Calculated properties

We ran r2SCAN+rVV10 on the etch step *MoO + *O → MoO2(g) (the Mo is an adatom, and takes O from the terrace) on Mo(110) with 0.9 O/nm² on the terrace (1.12 nm^2 surface supercell) (remark: not checked against measurements) and found that its reaction energy to the adsorbed product in its lowest form found is 0.00 eV.
We ran rev-vdW-DF2//r2SCAN+rVV10 on the reaction Hf* + 4 Cl* + 2 CH3OH(g) → Hf vacancy + HfCl2(OCH3)2(g) + 2 HCl(g) at a top Hf atom (originally bonded to 4 O and 3 Cl) on Cl-covered monoclinic HfO2(-111), 9.2 Cl atoms/nm² (1.31 nm^2 surface supercell) (remark: r2SCAN+rVV10 missed its lab check on which materials etch; includes the strain of a crowded layer; may include a rearrangement of the surface) and found that its overall reaction energy per atom removed is 0.96 eV.
When cyclo[CH2CH2CH2CH2CH2CH2] adsorbed on Al-terminated γ-TiAl(110) is calculated with RPBE//rev-vdW-DF2 (remark: the same calculation in rev-vdW-DF2 missed its lab check), the adsorbate binding energy (negative = attractive) is 0.17 eV and the formation energy referenced to gas-phase CH4 and H2 is 4.88 eV.
We ran binary-encounter-Bethe (BEB) theory on Hartree-Fock orbitals with an ωB97M-V threshold on gaseous HfFCl (name: chlorofluorohafnium) (remark: not checked against measurements; Hartree-Fock's electronic state may differ from DFT's) and found that its k_ion (Maxwellian electrons, kBT = 2 eV) is 5.9e-16 m³/s, its k_ion (Maxwellian electrons, kBT = 3 eV) is 3.3e-15 m³/s, its k_ion (Maxwellian electrons, kBT = 5 eV) is 1.6e-14 m³/s and its k_ion (Maxwellian electrons, kBT = 10 eV) is 7e-14 m³/s.
When an O vacancy (charge +1; the missing O was bonded to 1 In, 1 Ga and 2 Zn; nearest metals Ga at 1.7 Å, In at 2.4 Å, Zn at 2.4 Å, Zn at 2.9 Å and Zn at 3.4 Å) in a-InGaZnO4 cooled at a rate of 270 × 10¹² K/s is calculated with HSE06 on r2SCAN geometries (remark: not checked against measurements; a learned potential made the glass; the structure isn't a minimum in HSE06; this form is never the stable one in HSE06), the overall ESR hyperfine broadening from In, Ga and H nuclei (standard deviation σ) is 68.9 mT, the standard deviation of the full EPR spectrum due to In, Ga and H hyperfine splittings excluding the largest-contributing nucleus is 33.8 mT and the participation ratio (PR) of the spin density as a fraction of a roughly 170-atom cell is 0.041.
We ran RPBE ΔSCF on r2SCAN+rVV10 geometries on an N atom (bonded to 2 C and Zr, and to Al of the surface; one of 2 alike) of intact adsorbed Zr(NMe2)4 on clean (110) surface of NiAl (θ = 1.08 nm⁻²) (remark: its lab check passed, but had no case like this) and found that its nitrogen 1s electron binding energy below the Fermi level after calibration against a single experimental peak is 398.12 eV.
We ran PBEsol on HSE06 geometries on N_O in alpha-Al2O3 (charge +2, spin 1/2, about C1 symmetry, nucleus: O with 4 Al at 1.85 to 2.01 Å, 2.41 Å from the atom with the most spin) and found that its ¹⁷O hyperfine coupling (Axx + Ayy + Azz)/3 is -9.88 MHz, its anisotropic ¹⁷O hyperfine coupling constant b (A∥ = a + 2b) is -17.7 MHz, its e²qQ/h for ¹⁷O is 1.83 MHz and its net spin within the atom's Voronoi cell is 0.106 electrons.
When half-Heusler MgNiSb (space group F-43m, cubic) (single-crystalline, specularity parameter p = 0, average over crystal orientations) is calculated with PBEsol + a Boltzmann size-effect model (remark: not checked against measurements; its bulk resistivity comes from a calculation that missed its lab check), the square-wire resistivity at 295 K and 5 nm linewidth is 28.2 μΩ·cm, the square-wire resistivity at 295 K and 10 nm linewidth is 18.0 μΩ·cm, the square-wire resistivity at 295 K and 20 nm linewidth is 12.8 μΩ·cm and the square-wire resistivity at 295 K and 50 nm linewidth is 9.78 μΩ·cm.